Simulation summary

r²SCAN+rVV10 predicts that GdRhF6 (space group R-3) has a largest atomic moment of 6.84 μB, a magnetisation of 0.73 T and a lead of parallel spins over the best other order of 0.0 meV per magnetic atom.
r²SCAN+U gives VAlCsF₆ (space group Imma, orthorhombic) a density of 4.04 g/cm³ and an energy above competing phases of -38 meV/atom.
r²SCAN+rVV10 predicts that LiNaRb₂Te₂ (space group P4̄m2, tetragonal) has a magnetic moment of 0.0 μB per atom.
r2SCAN predicts that IrFe₂ (space group I4₁/amd, tetragonal) has a largest atomic moment of 3.12 μB, a magnetisation of 0.00 T, a size of the spin polarisation at Fermi level of 0.0 % and a lead of parallel spins over the best other order of -37 meV per magnetic atom.
r2SCAN predicts that PdTlRb₂Cl₅ (space group Cmcm, orthorhombic) has a formation energy of -1.5 eV per atom.
HSE06 predicts that RhK₄O₅ (space group I4, tetragonal) has a formation energy of -1.1 eV per atom.
r2SCAN gives Mn₂AsP (space group Pmmn, orthorhombic) a formation energy of -0.5 eV per atom.
PBE predicts that NaYS2 (space group R-3m) has a density of 3.18 g/cm³, an energy above competing phases of -144 meV/atom and a cohesive energy of 4.73 eV/atom.
r2SCAN predicts that Fe₃Li₅N₄ (space group I4̄2m, tetragonal) has a volume of 9 Å³ per atom.
r²SCAN+rVV10 predicts that Rb₄CsF₅ (space group P4/m, tetragonal) has a magnetic moment of 0.0 μB per atom.
HSE06 predicts that Ra2AcSbO6 (space group P63mc) has a calculated band gap of 4.3 eV.
PBE gives GaTiAu₂ (space group Fm3̄m, cubic) a calculated band gap of 0.0 eV.
HSE06 gives AuNa₂RbS₂ (space group C2/c, monoclinic) a calculated band gap of 3.5 eV.
r²SCAN+U predicts that Mn₂OBr₂ (space group I4/mmm, tetragonal) has a calculated band gap of 2.9 eV.
r2SCAN predicts that Ca6BiO8 (space group Fm-3m) (remark: the magnetic order is undecided) has a largest atomic moment of 0.05 μB, a magnetisation of 0.02 T, a size of the spin polarisation at Fermi level of 32 % and a lead of parallel spins over the best other order of 1 meV per magnetic atom.
r2SCAN gives Ni₂Co₂GdB₄ (space group Pmmn, orthorhombic) a volume of 10 Å³ per atom.